Simulation summary

Within GGA-PBEsol, wurtzite gallium arsenide (P6_3mc, No. 186) (+1.2% uniaxial strain along [0001]) is found to have an energy relative to the unstrained cell of 1.333 meV/atom and a uniaxial stress, positive in tension of 1.703 GPa.
iron (Fm-3m, No. 225) (+4.5% biaxial strain in the (110) plane) was studied in MEAM (force field), where its energy relative to the unstrained cell equals 24.26 meV/atom and its mean in-plane stress, positive in tension equals 8.175 GPa.
Within PET-OMat-S (machine-learned potential), Ga2InN3 (R3, No. 146) (-0.8% uniaxial strain along [0001]) is found to have an energy relative to the unstrained cell of 0.704 meV/atom and a uniaxial stress, positive in tension of -2.095 GPa.
Within GGA-PBE, 2H-copper gallium oxide (-1% biaxial strain in the (0001) plane) is found to have an energy relative to the unstrained cell of 2.131 meV/atom and a mean in-plane stress, positive in tension of -2.728 GPa.
Within r²SCAN, CaSrTi2O6 (Amm2) (-3% biaxial strain in the (001) plane, other dimensions held) (remark: doubtful) is found to have an energy relative to the unstrained cell of 31.24 meV/atom.
1T-tin diselenide (P-3m1, No. 164) (+1% uniaxial strain along [1-100]) was studied in PBE+D3(BJ), where its energy relative to the unstrained cell equals 0.657 meV/atom and its uniaxial stress, positive in tension equals 0.878 GPa.
HfZr3O8 (Pmm2) (+2.4% uniaxial strain along [001], other dimensions held) was studied in GGA-PBEsol, where its energy relative to the unstrained cell equals 5.285 meV/atom and its uniaxial stress, positive in tension equals 6.722 GPa.
Within MACE-MPA-0+D3(BJ) (machine-learned potential), β-tin monosulfide (-1% biaxial strain in the (100) plane) is found to have an energy relative to the unstrained cell of 0.741 meV/atom and a mean in-plane stress, positive in tension of -0.528 GPa.
Within r²SCAN, WMoSeTe2S (P3m1, No. 156) (+1.5% biaxial strain in the (0001) plane, other dimensions held) (remark: doubtful: it includes the strain energy of another functional's geometry) is found to have an energy relative to the unstrained cell of -0.631 meV/atom.
Within MACE-MPA-0 (machine-learned potential), Sr3Nb2TiO9 (P-3m1) (+0.75% uniaxial strain along [0001]) is found to have an energy relative to the unstrained cell of 0.420 meV/atom and a uniaxial stress, positive in tension of 1.371 GPa.
Within GGA-PBEsol, a 2D sheet of ordered Sn0.5Ge0.5Se2 (-2.4% biaxial strain in its plane) is found to have an energy relative to the unstrained cell of 14.26 meV/atom and a mean in-plane stress, positive in tension of -2.481 N/m.
Within MACE-MPA-0 (machine-learned potential), Co2Pd (P-3m1, No. 164) (+1.5% biaxial strain in the (0001) plane, other dimensions held) is found to have an energy relative to the unstrained cell of 7.414 meV/atom and a mean in-plane stress, positive in tension of 5.974 GPa.